Calculated properties

When AgAlP2Se5S (P1) is calculated with HSE06+D3 (remark: without LO-TO splitting), the highest Γ-point phonon frequency is 546 1/cm.
We ran r²SCAN-L on VTiSi2C4 (Pm) and found that its formation energy per atom is -0.10 eV atom⁻¹.
When Ni2YGe2 (I4/mmm) is calculated with r²SCAN, the length of lattice vector a is 4.037 angstrom, the c-axis lattice parameter is 9.754 angstrom, the density is 7.344 g cm⁻³ and the mean nearest-neighbour distance is 2.494 angstrom. As measured, it has a = 4.042, c = 9.776 Å (ThCr2Si2 type).
When Ag3SbTe4 (C2/m) is calculated with MS0, the formation energy per atom is -0.07 eV atom⁻¹.